According to B3LYP-D4/C-PCM, transition state 1 of the Si(OH)2F-OSi(OH)3 + HF2⁻ reaction in water (Si–O scission, cluster model of SiO2) (4 further explicit waters, etchant at 1 mol/L, associative path; at this point: Si-F forms and H transfer) has a d(Si–O) for the bond to the leaving group of 1.623 Å, a modulus of the imaginary frequency ωi of 187 cm⁻¹, a Si-F distance (forming bond) of 2.252 Å and an angle θ between the incipient bond and the bond to the leaving group (LG) of 85 deg.

According to LAK on r2SCAN geometries, an In atom (bonded to 6 O; 2.79 Å from the defect) at interstitial H (charge +1; as a hydroxyl; nearest metals Zn at 2.2 Å, Zn at 2.5 Å, In at 2.6 Å, In at 2.6 Å and In at 2.8 Å) in amorphous In-Zn oxide (In:Zn = 1:2) (remark: such values missed their lab check, which had only other elements; a learned potential made the glass; the sign means little, as η is near 1) has a ¹¹⁵In quadrupolar coupling constant C_Q of 161 MHz.

According to DD-r2SCAN, substitutional Pt on the Zr site (Pt_Zr) in m-ZrO2 (spin-polarized, total moment 1 μB at charge state -1 and 0 μB at charge state -2, not the lowest-energy structure but a metastable one at charge state -2) (remark: one charge is never the lowest (negative U); the host also self-traps holes; such values missed their lab check) has a free-to-bound emission linewidth at 0 K (hole capture in charge state -2) of 0.54 eV.

At the DD-RSH-CAM level, substitutional N on the Sb site (N_Sb) in tetragonal ordered AlSb0.5As0.5 (P-4m2) (ordered alloy) shows a nearest-neighbor N-Al distance (charge state 0) of 2.02 Å and a nitrogen displacement from the lattice site in the 0 charge state of 0.01 Å.

According to ωB97M-V//r2SCAN+rVV10, the reaction Hf(tfac)3* + Cl* → Hf vacancy + HfCl(tfac)3(g) (tfac = trifluoroacetylacetonate) at a top Hf atom (originally bonded to 4 O and 3 Cl) on chlorinated monoclinic HfO2(-111), with 9.2 Cl per nm² (1.31 nm² cell) (remark: not checked against measurements; crowded by its periodic images; includes the strain of a crowded layer; may include a rearrangement of the surface) has an etch product desorption energy of 2.43 eV.

According to PBEsol ΔSCF on r2SCAN+rVV10 geometries, a Si atom (bonded to 2 H and 2 Cl, and to O of the surface) of intact adsorbed SiH2Cl2 on AlN(10-10), with one OH on each top Al and one H on each top N (coverage 1.08 per nm²) (remark: its lab check passed, but had no case like this; the surface is metastable, as it has a lower form) has a Si 2p3/2 binding energy (referenced to the vacuum level of the adsorbate-free surface, calibrated to one measured line) of 106.70 eV.

According to RPBE//rev-vdW-DF2, the reaction cyclo[CH(SiH3)CHCHCHCH]* → cyclo[CH(SiH2)CHCHCHCH]* + H* on Si/Ti-terminated Ti5Si3(0001) (remark: the program warned about an electronic state; it probably has a faster way to split) has a barrier height from the adsorbed reactant to the transition state of 0.56 eV and a transition-state energy referenced to the vapor-phase reactant of -1.08 eV.

At the HSE06 level, an O vacancy with added S near the interface of amorphous HfO2 on amorphous In2O3 (5.4 Å into the amorphous HfO2 from interface 1) (remark: one site in one model; a nearby site is lower; a lower state of another sort isn't counted; a lower structure may be missing; not checked against measurements) shows a sulfur binding energy (positive when bound, relative to the free atom) for a charge-conserving reaction at q = +2 of 2.15 eV.

At the r²SCAN level, Sn-for-Rh substitution at the Σ5 (310)[001] symmetric tilt grain boundary in RhAl of CsCl type (areal solute density 1/0.84 nm⁻²) (remark: not checked against measurements) shows a Rice-Wang strengthening energy per solute atom (positive = strengthening, negative = embrittling), solute in its most stable site on either fracture surface of -2.97 eV, a Δ(2γ_int), solute at its most stable site on either fracture surface of -0.57 J/m2 and a solute segregation energy to the free surface of RhAl, substitutional bulk reference, most favourable site on either fracture surface (negative favours segregation) of -5.93 eV.

According to PBE0-D3(BJ)/SMD//B3LYP-D4, the aqueous cleavage of the Zr-O bond of Zr(OH)3-OZr(OH)3 (a cluster model of ZrO2) by F⁻ (2 further explicit waters, etchant at 1 mol/L, a path on which the metal first binds the new group) (remark: this method missed its lab check; includes the metal's uptake of water; the metal may hold too few waters; forms with a further bridge, which can be much lower, were left out) has a Gibbs free energy of association of the separated reactants into the reactant complex at 25 °C of -28.1 kJ mol⁻¹, a ΔG_TS1 relative to the sum of the isolated reactants (Zr–F bond making, T = 25 °C) of -9.8 kJ mol⁻¹, a G(first intermediate) − G(separated reactants) at 25 °C (intermediate with the bond intact and a new non-water group on the metal) of -64.3 kJ mol⁻¹, a G_rel of the 2nd TS (H transfer, 25 °C, reference: reactants at infinite separation) of -22.1 kJ mol⁻¹, a second-intermediate free energy referenced to the free reactants (bond not yet broken, entering group other than water bonded to the metal, 25 °C) of -62.9 kJ mol⁻¹ and a ΔG‡ for Zr-O bond cleavage via TS3 measured from the separated reactants at 25 °C of -18.3 kJ mol⁻¹.

At the HSE06 level, a Bi substitutional complexed with a P substitutional (Bi_Ge–P_Ge) in Ge (at the experimental lattice constants, +1 charge state, spin-1/2, near-Cs symmetry) (remark: this charge is never the stable one) shows a total spin population on the Bi atoms of 0.13 electrons, a total spin population on the Ge atoms of 0.64 electrons and a total spin population on the P atoms of 0.24 electrons.

According to HSE06, Ca on Y's site next to N on O's site in cubic Y2O3 (Ia-3) (charge +2, spin 1, on the Y site with 6 O at a mean 2.28 Å, about C1 symmetry, nucleus: N with 1 O at 1.26 Å, 1 Ca at 2.45 Å and 2 Y at 2.67 to 2.70 Å, part of the defect and with the most spin) has a smallest-magnitude principal value of the ¹⁴N hyperfine tensor of -17.2 MHz, a ¹⁴N HFC principal value Aii (second largest in magnitude) of 37.8 MHz, a ¹⁴N HFC tensor principal value of greatest magnitude of 38.1 MHz and a core-polarization correction to the ¹⁴N Fermi-contact hyperfine coupling of -35.1 MHz.

According to r2SCAN molecular dynamics, a PKA on the N sublattice of hexagonal GaN (P6_3mc) (WZ, PKA coordinated by 4 Ga, 192 atoms, 0 K, [-0.37 1 -0.63 0.32] recoil, 20° to a PKA→bonded neighbor vector, impact parameter b = 0.7 Å for Ga 1.8 Å downrange) has a max. KE of any other atom (E_PKA = 29.7 eV) of 7.5 eV.

At the r2SCAN ΔSCF level, substitutional Ge on the Ga site complexed with substitutional In on the Ga site (Ge_Ga–In_Ga) in β-Ga2O3 (charge +1, on the Ga site with 4 O at 1.84 to 1.87 Å and the Ga site with 6 O at 1.94 to 2.07 Å, atom: In with 6 O at 2.08 to 2.19 Å, part of the defect) (remark: such values missed their lab check, which had only other elements) shows an In 3d core-level binding energy shift relative to substitutional In on the Ga site in charge state 0 of 0.43 eV, an initial-state term of ΔEB(In 3d) (reference: In on the Ga site, defect charge 0) of 0.43 eV and a final-state contribution to the In 3d core-level shift relative to In on the Ga site in charge state 0 of 0.00 eV.

According to LC-ωPBE-D3(BJ)/SMD//B3LYP-D4, the Si–Si bond of the Si cluster SiH(OH)2–SiH3 oxidized by aqueous CH3C(O)OOH in the presence of HF (3 further explicit H2O molecules, [etchant] 1 M, preassociated, alternative path, multistep oxidation pathway) (remark: this method missed its lab check) has a Gibbs free energy of activation ΔG‡ at 25 °C for the greatest climb from the reactants or any previously reached minimum of 89.9 kJ mol⁻¹.

According to LAK on r2SCAN geometries, an In atom (bonded to 5 O; 3.74 Å from the defect) at interstitial H (charge -1; as a hydroxyl; nearest metals Zn at 2.6 Å, In at 2.9 Å, In at 2.9 Å, Ga at 3.0 Å and In at 3.1 Å) in a-InGaZnO (In:Ga:Zn = 3:1:1) (remark: such values missed their lab check, which had only other elements; a learned potential made the glass; it may ionize in a larger cell; metals trap two of the electrons, and in HSE06 such forms are almost never as stable as charge +1; the sign means little, as η is near 1) has a ¹¹⁵In quadrupolar coupling constant C_Q of -215 MHz.